DFT results

Formula	Space group	Method	Remark	Result
Sr$_{3}$B$_{2}$N$_{4}$	Pm$\bar{3}$m, cubic	HSE06	-	computed VBM–CBM gap 3.0 eV
Na$_{2}$Nb$_{2}$Si$_{3}$O$_{12}$	P2$_{1}$3, cubic	r2SCAN	without LO-TO splitting	top zone-centre optical mode 1140 cm-1
Cd$_{3}$PI$_{3}$	Pmm2, orthorhombic	r²SCAN+rVV10	-	mass density 5.05 g/cc; energy relative to competing phases 13 meV per atom; cohesive energy (E$_{coh}$) 2.20 eV per atom
CaMgAg$_{4}$	Cmmm, orthorhombic	r2SCAN	-	heat of formation -0.2 eV per atom